Computed values

Task: estimate the RPBE//rev-vdW-DF2 result for the dissociation of adsorbed CCHCHCHC into adsorbed CCHCHCC and H on Ru(10-15).
Answer: activation barrier from the adsorbed reactant 0.94 eV